YLuAl2O6 (R-3) by SevenNet-l3i5 (machine-learned potential) -> shear modulus (Hill average) 71.75 GPa, Young's modulus (Hill average) 184.3 GPa, elastic constant C11 279.8 GPa, elastic constant C12 111.2 GPa, elastic constant C13 69.87 GPa, elastic constant C33 235.2 GPa
rhombohedral B2CaHfO6 (R-3c) by SevenNet-l3i5 (machine-learned potential) -> shear modulus (Hill average) 44.74 GPa, Young's modulus (Hill average) 118.3 GPa, elastic constant C11 227.2 GPa, elastic constant C12 76.38 GPa, elastic constant C13 67.41 GPa, elastic constant C33 144.4 GPa
SrZrF6 (P312) by PBEsol -> shear modulus (Hill average) 12.27 GPa, Young's modulus (Hill average) 30.26 GPa, elastic constant C11 22.96 GPa, elastic constant C12 11.54 GPa, elastic constant C13 17.16 GPa
rhombohedral RhSr2Zn (R3m) by MACE-MPA-0 (machine-learned potential) -> shear modulus (Hill average) 11.13 GPa, Young's modulus (Hill average) 28.69 GPa, elastic constant C11 58.30 GPa, elastic constant C12 28.74 GPa, elastic constant C13 7.04 GPa, elastic constant C33 26.88 GPa
hexagonal AuInTi (P63/mmc) by PET-OMat-S (machine-learned potential) -> shear modulus (Hill average) 40.73 GPa, Young's modulus (Hill average) 107.9 GPa, elastic constant C11 185.3 GPa, elastic constant C12 105.4 GPa, elastic constant C13 46.40 GPa, elastic constant C33 169.2 GPa
trigonal Ir2Si3 (P-3m1) by PET-OMat-S (machine-learned potential) -> shear modulus (Hill average) 47.35 GPa, Young's modulus (Hill average) 130.8 GPa, elastic constant C11 276.8 GPa, elastic constant C12 165.0 GPa, elastic constant C13 156.5 GPa, elastic constant C33 193.1 GPa
Ti2N (Cmcm) by GFN1-xTB (tight binding) (remark: doubtful: it relaxed to a cell whose proportions differ from the given one's by over 8%) -> shear modulus (Hill average) 73.08 GPa, Young's modulus (Hill average) 194.9 GPa, Poisson's ratio (Hill average) 0.333, longitudinal speed of sound in a polycrystal 7.646 km/s, transverse speed of sound in a polycrystal 3.823 km/s, elastic Debye temperature 555.5 K
tetragonal Ag2AlGaS4 (I-4) by PET-OMat-S+D3(BJ) (machine-learned potential) -> shear modulus (Hill average) 16.85 GPa, Young's modulus (Hill average) 46.77 GPa, elastic constant C11 89.27 GPa, elastic constant C12 63.13 GPa, elastic constant C13 62.24 GPa, elastic constant C33 75.74 GPa